Simulation summary

We ran detailed balance with unit sticking on rev-vdW-DF2 on cyclo[CH<sub>2</sub>CH<sub>2</sub>CH<sub>2</sub>CH<sub>2</sub>CH<sub>2</sub>CH<sub>2</sub>]* on Si-terminated tetragonal MoSi<sub>2</sub>(112) (remark: this method missed its lab check on binding energies) and found that its log10 of the desorption rate constant in s⁻¹ at 200 °C is 10.9, its log10 of the desorption rate constant in s⁻¹ at 300 °C is 11.6 and its log10 of the desorption rate constant in s⁻¹ at 400 °C is 12.1.
We ran detailed balance with unit sticking on optB88-vdW//rev-vdW-DF2 on CH<sub>3</sub>CN/TiN(100) with mixed N/Ti termination (remark: the same calculation in rev-vdW-DF2 missed its lab check on binding energies) and found that its log10 of the desorption rate constant in s⁻¹ at 200 °C is 8.1, its log10 of the desorption rate constant in s⁻¹ at 300 °C is 9.3 and its log10 of the desorption rate constant in s⁻¹ at 400 °C is 10.1.
When AlH2(acac) adsorbed on Ni(111) (acac: acetylacetonate) is calculated with detailed balance with unit sticking on optB88-vdW//rev-vdW-DF2 (remark: the same calculation in rev-vdW-DF2 missed its lab check on binding energies; a bond is so stretched that an adsorbate may be little more than its pieces; a pose with a barely broken bond is lower; some starts fell apart, so it may be short-lived), the log10 of the desorption rate constant in s⁻¹ at 200 °C is -3.3, the log10 of the desorption rate constant in s⁻¹ at 300 °C is 0.5 and the log10 of the desorption rate constant in s⁻¹ at 400 °C is 3.2.
When Rh(hfac)(CO)2 adsorbed on Rh(211) (hfac: hexafluoroacetylacetonate) is calculated with detailed balance with unit sticking on RPBE//rev-vdW-DF2 (remark: the same calculation in rev-vdW-DF2 missed its lab check on binding energies), the log10 of the desorption rate constant in s⁻¹ at 200 °C is 3.4, the log10 of the desorption rate constant in s⁻¹ at 300 °C is 5.9 and the log10 of the desorption rate constant in s⁻¹ at 400 °C is 7.7.
When AlF<sub>2</sub>I/CoAl(110) with mixed Al/Co termination is calculated with detailed balance with unit sticking on r²SCAN+rVV10//rev-vdW-DF2 (remark: the same calculation in rev-vdW-DF2 missed its lab check on binding energies; a pose with a barely broken bond is lower; some starts fell apart, so it may be short-lived; the slab's lower magnetic state isn't used), the log10 of the desorption rate constant in s⁻¹ at 200 °C is -3.8, the log10 of the desorption rate constant in s⁻¹ at 300 °C is -0.1 and the log10 of the desorption rate constant in s⁻¹ at 400 °C is 2.5.
When cyclo-C(CH<sub>2</sub>CH<sub>3</sub>)CH<sub>2</sub>CH<sub>2</sub>CHCHCH adsorbed on Ru(0001) is calculated with detailed balance with unit sticking on r²SCAN+rVV10//rev-vdW-DF2 (remark: the same calculation in rev-vdW-DF2 missed its lab check on binding energies), the log10 of the desorption rate constant in s⁻¹ at 200 °C is -13.5, the log10 of the desorption rate constant in s⁻¹ at 300 °C is -7.9 and the log10 of the desorption rate constant in s⁻¹ at 400 °C is -4.0.
We ran detailed balance with unit sticking on optB88-vdW//rev-vdW-DF2 on cyclo[C(CH3)CH2CH2CHCHCH] adsorbed on Mo(110) (remark: the same calculation in rev-vdW-DF2 missed its lab check on binding energies) and found that its log10 of the desorption rate constant in s⁻¹ at 200 °C is -7.5, its log10 of the desorption rate constant in s⁻¹ at 300 °C is -2.9 and its log10 of the desorption rate constant in s⁻¹ at 400 °C is 0.3.
When Al(CH3)I2 adsorbed on Cu(111) is calculated with detailed balance with unit sticking on r²SCAN+rVV10//rev-vdW-DF2 (remark: the same calculation in rev-vdW-DF2 missed its lab check on binding energies), the log10 of the desorption rate constant in s⁻¹ at 200 °C is -11.5, the log10 of the desorption rate constant in s⁻¹ at 300 °C is -6.6 and the log10 of the desorption rate constant in s⁻¹ at 400 °C is -3.2.
When SiF<sub>3</sub>I adsorbed at the Ni-terminated (100) face of δ-Ni<sub>2</sub>Si, with axes b < a < c is calculated with detailed balance with unit sticking on optB88-vdW//rev-vdW-DF2 (remark: the same calculation in rev-vdW-DF2 missed its lab check on binding energies), the log10 of the desorption rate constant in s⁻¹ at 200 °C is 8.0, the log10 of the desorption rate constant in s⁻¹ at 300 °C is 9.3 and the log10 of the desorption rate constant in s⁻¹ at 400 °C is 10.3.
When AlF/RhAl(110) with mixed Al/Rh termination is calculated with detailed balance with unit sticking on rev-vdW-DF2 (remark: this method missed its lab check on binding energies), the log10 of the desorption rate constant in s⁻¹ at 200 °C is -14.3, the log10 of the desorption rate constant in s⁻¹ at 300 °C is -9.1 and the log10 of the desorption rate constant in s⁻¹ at 400 °C is -5.4.
We ran detailed balance with unit sticking on RPBE//rev-vdW-DF2 on MoOCl3 adsorbed on Mo/N-terminated β-Mo2N(001) (remark: the same calculation in rev-vdW-DF2 missed its lab check on binding energies) and found that its log10 of the desorption rate constant in s⁻¹ at 200 °C is -18.2, its log10 of the desorption rate constant in s⁻¹ at 300 °C is -11.6 and its log10 of the desorption rate constant in s⁻¹ at 400 °C is -6.9.
When iPr-dad adsorbed on Al/Ni-terminated NiAl(110) (iPr-dad: 1,4-diisopropyl-1,4-diazabutadiene) is calculated with detailed balance with unit sticking on rev-vdW-DF2 (remark: this method missed its lab check on binding energies), the log10 of the desorption rate constant in s⁻¹ at 200 °C is -2.9, the log10 of the desorption rate constant in s⁻¹ at 300 °C is 1.0 and the log10 of the desorption rate constant in s⁻¹ at 400 °C is 3.7.
When surface-bound SiCl<sub>3</sub>CH<sub>3</sub> on silicon-terminated Mo<sub>5</sub>Si<sub>3</sub>(110) is calculated with detailed balance with unit sticking on optB88-vdW//rev-vdW-DF2 (remark: the same calculation in rev-vdW-DF2 missed its lab check on binding energies), the log10 of the desorption rate constant in s⁻¹ at 200 °C is 11.0, the log10 of the desorption rate constant in s⁻¹ at 300 °C is 11.8 and the log10 of the desorption rate constant in s⁻¹ at 400 °C is 12.3.
We ran detailed balance with unit sticking on RPBE//rev-vdW-DF2 on CH<sub>3</sub>/IrSi(011), Si-terminated, axes b < a < c (remark: the same calculation in rev-vdW-DF2 missed its lab check on binding energies) and found that its log10 of the desorption rate constant in s⁻¹ at 200 °C is -7.1, its log10 of the desorption rate constant in s⁻¹ at 300 °C is -3.1 and its log10 of the desorption rate constant in s⁻¹ at 400 °C is -0.3.
When HfBr3 adsorbed on Hf/N-terminated HfN(100) is calculated with detailed balance with unit sticking on rev-vdW-DF2 (remark: this method missed its lab check on binding energies), the log10 of the desorption rate constant in s⁻¹ at 200 °C is -25.9, the log10 of the desorption rate constant in s⁻¹ at 300 °C is -18.2 and the log10 of the desorption rate constant in s⁻¹ at 400 °C is -12.9.
We ran detailed balance with unit sticking on optB88-vdW//rev-vdW-DF2 on SiHI<sub>3</sub>/CoSi(100) with mixed Co/Si termination (remark: the same calculation in rev-vdW-DF2 missed its lab check on binding energies; an adsorbate has partly split; some starts fell apart, so it may be short-lived) and found that its log10 of the desorption rate constant in s⁻¹ at 200 °C is -12.2, its log10 of the desorption rate constant in s⁻¹ at 300 °C is -7.1 and its log10 of the desorption rate constant in s⁻¹ at 400 °C is -3.5.
When Zn(C<sub>2</sub>H<sub>5</sub>)Cl* on Ir(111) is calculated with detailed balance with unit sticking on r²SCAN+rVV10//rev-vdW-DF2 (remark: the same calculation in rev-vdW-DF2 missed its lab check on binding energies; a bond is so stretched that an adsorbate may be little more than its pieces; some starts fell apart, so it may be short-lived), the log10 of the desorption rate constant in s⁻¹ at 200 °C is -4.3, the log10 of the desorption rate constant in s⁻¹ at 300 °C is -0.8 and the log10 of the desorption rate constant in s⁻¹ at 400 °C is 1.6.
We ran detailed balance with unit sticking on rev-vdW-DF2 on SiH3I adsorbed on Ni/Si-terminated NiSi(111) (remark: this method missed its lab check on binding energies) and found that its log10 of the desorption rate constant in s⁻¹ at 200 °C is 10.4, its log10 of the desorption rate constant in s⁻¹ at 300 °C is 11.2 and its log10 of the desorption rate constant in s⁻¹ at 400 °C is 11.7.
We ran detailed balance with unit sticking on RPBE//rev-vdW-DF2 on CO2 adsorbed on W(110) (remark: the same calculation in rev-vdW-DF2 missed its lab check on binding energies) and found that its log10 of the desorption rate constant in s⁻¹ at 200 °C is 9.2, its log10 of the desorption rate constant in s⁻¹ at 300 °C is 10.4 and its log10 of the desorption rate constant in s⁻¹ at 400 °C is 11.3.
When HN(CH3)2 adsorbed on Si-terminated tetragonal WSi2(112) is calculated with detailed balance with unit sticking on r²SCAN+rVV10//rev-vdW-DF2 (remark: the same calculation in rev-vdW-DF2 missed its lab check on binding energies), the log10 of the desorption rate constant in s⁻¹ at 200 °C is 0.8, the log10 of the desorption rate constant in s⁻¹ at 300 °C is 3.6 and the log10 of the desorption rate constant in s⁻¹ at 400 °C is 5.5.
We ran detailed balance with unit sticking on optB88-vdW//rev-vdW-DF2 on surface-bound C<sub>6</sub>H<sub>6</sub> on aluminum-terminated Al<sub>3</sub>Ti(110) (remark: the same calculation in rev-vdW-DF2 missed its lab check on binding energies) and found that its log10 of the desorption rate constant in s⁻¹ at 200 °C is 9.5, its log10 of the desorption rate constant in s⁻¹ at 300 °C is 10.4 and its log10 of the desorption rate constant in s⁻¹ at 400 °C is 11.0.
When AlBr adsorbed on Al-terminated γ-TiAl(110) is calculated with detailed balance with unit sticking on RPBE//rev-vdW-DF2 (remark: the same calculation in rev-vdW-DF2 missed its lab check on binding energies), the log10 of the desorption rate constant in s⁻¹ at 200 °C is -5.1, the log10 of the desorption rate constant in s⁻¹ at 300 °C is -1.5 and the log10 of the desorption rate constant in s⁻¹ at 400 °C is 1.0.
When surface-bound HI on silicon-terminated NbSi<sub>2</sub>(10-12) is calculated with detailed balance with unit sticking on rev-vdW-DF2 (remark: this method missed its lab check on binding energies), the log10 of the desorption rate constant in s⁻¹ at 200 °C is 11.3, the log10 of the desorption rate constant in s⁻¹ at 300 °C is 11.9 and the log10 of the desorption rate constant in s⁻¹ at 400 °C is 12.2.
When NO adsorbed on Sc/Si-terminated ScSi(010) (axes c < a < b) is calculated with detailed balance with unit sticking on optB88-vdW//rev-vdW-DF2 (remark: the same calculation in rev-vdW-DF2 missed its lab check on binding energies), the log10 of the desorption rate constant in s⁻¹ at 200 °C is -21.4, the log10 of the desorption rate constant in s⁻¹ at 300 °C is -14.8 and the log10 of the desorption rate constant in s⁻¹ at 400 °C is -10.2.
We ran detailed balance with unit sticking on rev-vdW-DF2 on surface-bound SiCl<sub>3</sub>CH<sub>2</sub>CHCH<sub>2</sub> on silicon-terminated NiSi<sub>2</sub>(111) (remark: this method missed its lab check on binding energies) and found that its log10 of the desorption rate constant in s⁻¹ at 200 °C is 7.4, its log10 of the desorption rate constant in s⁻¹ at 300 °C is 9.4 and its log10 of the desorption rate constant in s⁻¹ at 400 °C is 10.8.
When CH2CNH adsorbed on Al-terminated RuAl(100) is calculated with detailed balance with unit sticking on r²SCAN+rVV10//rev-vdW-DF2 (remark: the same calculation in rev-vdW-DF2 missed its lab check on binding energies), the log10 of the desorption rate constant in s⁻¹ at 200 °C is -6.6, the log10 of the desorption rate constant in s⁻¹ at 300 °C is -2.3 and the log10 of the desorption rate constant in s⁻¹ at 400 °C is 0.7.
When surface-bound CH<sub>3</sub>C(CH<sub>2</sub>)NCCH<sub>2</sub> on silicon-terminated CoSi<sub>2</sub>(111) is calculated with detailed balance with unit sticking on RPBE//rev-vdW-DF2 (remark: the same calculation in rev-vdW-DF2 missed its lab check on binding energies), the log10 of the desorption rate constant in s⁻¹ at 200 °C is 7.4, the log10 of the desorption rate constant in s⁻¹ at 300 °C is 9.4 and the log10 of the desorption rate constant in s⁻¹ at 400 °C is 10.8.
When Ru(dmbd)(CO)3 adsorbed on Ru/Si-terminated CsCl-type RuSi(110) (dmbd: 2,3-dimethylbutadiene) is calculated with detailed balance with unit sticking on rev-vdW-DF2 (remark: this method missed its lab check on binding energies), the log10 of the desorption rate constant in s⁻¹ at 200 °C is 9.4, the log10 of the desorption rate constant in s⁻¹ at 300 °C is 10.8 and the log10 of the desorption rate constant in s⁻¹ at 400 °C is 11.8.
When Al(N(CH3)2)2Cp adsorbed on Al-terminated θ-CuAl2(001) is calculated with detailed balance with unit sticking on optB88-vdW//rev-vdW-DF2 (remark: the same calculation in rev-vdW-DF2 missed its lab check on binding energies), the log10 of the desorption rate constant in s⁻¹ at 200 °C is -7.7, the log10 of the desorption rate constant in s⁻¹ at 300 °C is -2.8 and the log10 of the desorption rate constant in s⁻¹ at 400 °C is 0.6.
We ran detailed balance with unit sticking on rev-vdW-DF2 on atomic Br adsorbed on Si-terminated C54-TiSi2(111) (remark: this method missed its lab check on binding energies) and found that its log10 of the desorption rate constant in s⁻¹ at 200 °C is -16.2, its log10 of the desorption rate constant in s⁻¹ at 300 °C is -11.0 and its log10 of the desorption rate constant in s⁻¹ at 400 °C is -7.3.